Calculated properties

| formula | system | theory | remark | polar soft-mode frequency ωSM along a [1/cm] | b-axis soft-mode frequency [1/cm] | soft-mode frequency (E ∥ c) [1/cm] | a-axis soft-mode contribution normalized to the a-axis ionic dielectric constant | soft-mode share of the b-axis lattice permittivity | soft-mode fraction of the ionic dielectric constant along c |
|---|---|---|---|---|---|---|---|---|---|
| anatase-phase TiO2 in which 2 Ga and 2 Sb replace Ti atoms in a cell of 8 formula units | lowest in energy of the arrangements tried, cell shape and volume relaxed, space group P2, parent anatase cell axes with a ≤ b | PBEsol | the same calculation in r2SCAN+rVV10 missed its lab check | 260 | 260 | 176 | 0.33 | 0.33 | 0.15 |
| NaTaO3 crystallized in a perovskite lattice | (001) film, 0% biaxial epitaxial strain, Pnma, apc ≤ bpc | LDA | the same calculation in r2SCAN+rVV10 missed its lab check; r2SCAN+rVV10 missed a lab check of how strain shifts anatase's soft mode; the soft mode is very sensitive to the pseudopotentials | 100 | 113 | 100 | 0.51 | 0.84 | 0.36 |
| perovskite SrTiO3 with 4 Ti replaced by Zr in a supercell of 8 formula units | stress-free SQS, single configuration, sp. gr. Cc, pseudocubic c ≥ b ≥ a | r2SCAN+rVV10 | this method missed its lab check; the cell is polar, so this may be a frozen ferroelectric's response; omits the quantum motion that keeps real SrTiO3 non-polar | 82 | 72 | 72 | 0.12 | 0.22 | 0.22 |
| Sr2TiO4:Ba (Ruddlesden-Popper structure, 2 Ba in place of Sr per 4 f.u.) | lowest arrangement found, stress-free, space group Pmma, the ideal Ruddlesden-Popper cell's axes a ≤ b | r2SCAN+rVV10 | this method missed its lab check | 105 | 105 | 211 | 0.28 | 0.28 | 0.37 |
| Mg-substituted rutile TiO2 (8-f.u. supercell, 1 Mg_Ti, 1 oxygen vacancy) | most stable of the configurations tested, unstressed, monoclinic Cm, axes as in ideal rutile with a ≤ b | r2SCAN+rVV10 | this method missed its lab check; undoped rutile TiO2 comes out much too soft | 90 | 90 | 116 | 0.12 | 0.12 | 0.30 |
| Ruddlesden-Popper Sr2TiO4 | (001) film at +1% biaxial strain, space group I4/mmm, the ideal Ruddlesden-Popper cell's axes a ≤ b | r2SCAN+rVV10 | this method missed its lab check; r2SCAN+rVV10 missed a lab check of how strain shifts anatase's soft mode | 110 | 110 | 221 | 0.92 | 0.92 | 0.29 |
| superlattice of alternating rutile TiO2 and SiO2 layers in the (101) orientation | (m, n) = (1, 1) cation planes, stress σ = 0, SG P21, ideal rutile basis | r2SCAN+rVV10 | this method missed its lab check; the cell is polar, so this may be a frozen ferroelectric's response; undoped rutile TiO2 comes out much too soft | 104 | 85 | 200 | 0.83 | 0.78 | 0.46 |
| perovskite CaTiO3 | (111) film at -2% biaxial strain, space group P21/c, pseudocubic axes a ≤ b ≤ c | r2SCAN+rVV10 | this method missed its lab check; r2SCAN+rVV10 missed a lab check of how strain shifts anatase's soft mode | 103 | 103 | 103 | 0.22 | 0.24 | 0.24 |
| Ruddlesden-Popper Sr4Ti3O10 with 2 La for Sr and 2 Al for Ti in 2 formula units | lowest arrangement found, stress-free, space group P1, the ideal Ruddlesden-Popper cell's axes a ≤ b | PBEsol | the same calculation in r2SCAN+rVV10 missed its lab check; functionals disagree on whether it's polar; the cell is polar, so this may be a frozen ferroelectric's response | 138 | 142 | 180 | 0.31 | 0.47 | 0.27 |
| perovskite SrTiO3 supercell of 4 formula units with 1 Ti replaced by Al and another 1 by Ta | lowest-energy configuration found, zero stress, space group P4/m, pseudocubic axes with a ≤ b ≤ c | r2SCAN+rVV10 | this method missed its lab check; omits the quantum motion that keeps real SrTiO3 non-polar | 104 | 104 | 83 | 0.11 | 0.11 | 0.89 |
| LaInO3 crystallized in a perovskite lattice | relaxed to zero stress, Pnma symmetry, referred to the pseudocubic cell with a ≤ b ≤ c | LDA | the same calculation in r2SCAN+rVV10 missed its lab check | 108 | 142 | 142 | 0.27 | 0.20 | 0.20 |
| rutile TiO2 with 1 Al for Ti and 1 F for O in 8 formula units | lowest arrangement found, (110) film clamped to the lattice of RuO2, space group Cm, the ideal rutile cell's axes a ≤ b | PBEsol | the same calculation in r2SCAN+rVV10 missed its lab check; the cell is polar, so this may be a frozen ferroelectric's response; r2SCAN+rVV10 missed a lab check of how strain shifts anatase's soft mode; undoped rutile TiO2 comes out much too soft | 59 | 59 | 59 | 0.25 | 0.25 | 0.15 |